Calculated properties

Q: What does PET-OMat-S (machine-learned potential) give for tetragonal SrHf2Pt2 (space group I4/mmm)?
A: The bulk modulus K is 97 GPa.

Q: What does DFT (PBEsol) give for orthorhombic ScCuHfS4 (space group Imma)?
A: The bulk modulus K is 91 GPa.

Task: estimate the DFT (PBEsol) result for CaAgGa2Ge (space group I4mm).
Answer: bulk modulus K 66 GPa

Task: estimate the MACE-MPA-0 (machine-learned potential) result for trigonal Ga5Al3N7Sb (space group P3m1).
Answer: bulk modulus K 105 GPa